Computed values

Q: What does r2SCAN+rVV10 give for the etch step (*Si)3SiBr + H2O(g) → (*Si)3Si(OH) + HBr(g) (H2O replacing Br) on Br-terminated Si(111) (one Br per surface Si atom) (lateral cell size: 1.15 nm²)?
A: The Si-O distance at the transition state (a bond that the reaction forms) is 1.82 Å, the Br-H distance at the transition state (a bond that the reaction forms) is 1.89 Å, the scissile O–H bond length in the transition structure is 1.03 Å and the scissile Si–Br bond length in the transition structure is 2.84 Å.

Q: What does r2SCAN+rVV10 give for the etch step (*NH)(*O)2SiF + H2O(g) → (*O)2SiF(OH)···*NH2 (H2O adding across the Si-N back bond; NH in place of one of the site's O neighbours) on silanol-terminated alpha-cristobalite SiO2 (101) surface, 4.9 OH nm⁻², all single silanols (in-plane supercell area: 1.63 nm2)?
A: The r(Si-O) at the TS, bond formed is 1.89 Å, the r(N-H) at the TS, bond formed is 1.26 Å, the r(O-H) at the TS, bond broken is 1.25 Å and the lower bound for the TS imaginary mode (magnitude) is 1098 cm^-1.

Task: estimate the r2SCAN+rVV10 result for the etch step (*Si)2Si(OH)2 + H2O(g) + H2O(g) → (*Si)Si(OH)3 + *SiH + H2O(g) (H2O breaking the Si-Si back bond, with a second H2O as the proton's relay; once the site has reacted with 1 H2O) on H-covered Si0.5Ge0.5(100) surface (2×1, 1 H on each dimer atom) (Si site, nearest neighbors before the step: O 1.64 Å, O 1.65 Å, Si 2.36 Å, Si 2.36 Å, bond broken: 2.36 Å, cell area: 1.22 nm²) (remark: one random arrangement of the alloy).
Answer: Si-O distance at the transition state (a bond that the reaction forms) 1.67 Å, O-H distance at the transition state (a bond that the reaction forms) 1.03 Å, Si-H distance at the transition state (a bond that the reaction forms) 2.39 Å, O···H distance in the TS, shorter of the two bonds that break 1.01 Å, transition-state O-H bond length, longer of the two bonds broken 1.57 Å and scissile Si–Si bond length in the transition-state geometry 3.57 Å